Task: estimate the anisotropic Eliashberg theory in r2SCAN result for Ti2ScN2 (Immm).
Answer: superconducting temperature by anisotropic Eliashberg theory in r2SCAN 4.9 K

Task: estimate the anisotropic Eliashberg theory in r2SCAN result for Ti5Sn3O (P63/mcm).
Answer: superconducting temperature by anisotropic Eliashberg theory in r2SCAN 0.4 K

Task: estimate the anisotropic Eliashberg theory in r2SCAN result for W5V3 (P4/mmm).
Answer: superconducting temperature by anisotropic Eliashberg theory in r2SCAN 0.0 K

Task: estimate the anisotropic Eliashberg theory in r2SCAN result for Ga3Sc4Ge (Imm2).
Answer: superconducting temperature by anisotropic Eliashberg theory in r2SCAN 0.7 K

Task: estimate the anisotropic Eliashberg theory in r2SCAN result for Ir4PrSr (F-43m).
Answer: superconducting temperature by anisotropic Eliashberg theory in r2SCAN 15.0 K

Task: estimate the anisotropic Eliashberg theory in r2SCAN result for TmZr2Sn (Cmcm).
Answer: superconducting temperature by anisotropic Eliashberg theory in r2SCAN 0.0 K

Task: estimate the anisotropic Eliashberg theory in r2SCAN result for Rh2Th5 (C2/c).
Answer: superconducting temperature by anisotropic Eliashberg theory in r2SCAN 4.2 K

Task: estimate the anisotropic Eliashberg theory in r2SCAN result for Nd3B2N3 (Cmmm).
Answer: superconducting temperature by anisotropic Eliashberg theory in r2SCAN 11.2 K